Within CAM-B3LYP, Mg2HfO4 (space group C2/m) is found to have a strong-absorption edge at α = 10 × 10⁴ cm⁻¹ of 9.731 eV, a R(589 nm) of 5.485 %, an optical constant n at 589 nm of 1.612, a k (589 nm) of 0.000, an optical constant n at 193 nm of 1.723 and a k (193 nm) of 0.000. Cd2PbSe2Te (space group P3m1) was studied in DFT-HSE06, where its strong-absorption edge at α = 10 × 10⁴ cm⁻¹ equals 2.234 eV, its R(589 nm) equals 28.29 %, its optical constant n at 589 nm equals 3.239, its k (589 nm) equals 0.310, its optical constant n at 193 nm equals 1.502 and its k (193 nm) equals 1.570. Within DFT-PBEsol, Ba3PbO4 (space group Amm2) is found to have a strong-absorption edge at α = 10 × 10⁴ cm⁻¹ of 2.790 eV, a R(589 nm) of 20.38 %, an optical constant n at 589 nm of 2.646, a k (589 nm) of 0.000, an optical constant n at 193 nm of 1.901 and a k (193 nm) of 0.778. wolframite-type manganese(II) molybdate (space group P2/c) was studied in DFT-r2SCAN (remark: not the ground state), where its strong-absorption edge at α = 10 × 10⁴ cm⁻¹ equals 1.343 eV, its R(589 nm) equals 28.90 %, its optical constant n at 589 nm equals 2.709, its k (589 nm) equals 1.218, its optical constant n at 193 nm equals 1.843 and its k (193 nm) equals 1.336. When MnMoO4 (C2/m) is measured, the refractive index is 2.11 (mean index, strongly birefringent).